We ran PET-OMAD-S (machine-learned potential) on InTlSr2Cl2Br4 (Pm, no. 6) and found that its polycrystalline shear wave velocity is 1.194 km/s and its θ_D from the mean sound velocity is 124.1 K. We ran r2SCAN on SiSeS (I212121, no. 24) and found that its polycrystalline shear wave velocity is 2.499 km/s and its θ_D from the mean sound velocity is 283.6 K. When LaYGaGe (Amm2) is calculated with HSE06, the polycrystalline shear wave velocity is 2.788 km/s and the θ_D from the mean sound velocity is 312.1 K. We ran PET-OMat-S (machine-learned potential) on V4Mn5Os (Cmmm) and found that its polycrystalline shear wave velocity is 3.352 km/s and its θ_D from the mean sound velocity is 482.4 K. We ran SevenNet-0+D3(BJ) (machine-learned potential) on Mg3HgTe2Se2 (Amm2, no. 38) and found that its polycrystalline shear wave velocity is 1.582 km/s and its θ_D from the mean sound velocity is 171.3 K. When Li2RbCsBrCl3 (Cm, no. 8) is calculated with PBEsol, the polycrystalline shear wave velocity is 1.664 km/s and the θ_D from the mean sound velocity is 180.7 K. When YNa2SbO4 (P2/m, no. 10) is calculated with HSE06, the polycrystalline shear wave velocity is 3.193 km/s and the θ_D from the mean sound velocity is 438.6 K. When Ga5NAs4 (Imm2, no. 44) is calculated with PBEsol, the polycrystalline shear wave velocity is 2.897 km/s and the θ_D from the mean sound velocity is 353.3 K.